Calculated properties

Al1 Sc1 in Pm-3m, Pd solute, Δμ_i ≤ 0 and vacancy E_f ≥ 0 as the only bounds on the rich limits, no limits from other compounds / RPBE on r²SCAN geometries (remark: the same calculation in r2SCAN missed its lab check; may not be converged with the cell's size; this route is in doubt) / equilibrium activation energy Q for diffusion via Sc vacancies in the Sc-rich limit, measured from its lowest-energy site: 3.37 eV / equilibrium activation energy for diffusion by the Sc vacancy mechanism, relative to its most stable site (Al-rich limit): 1.52 eV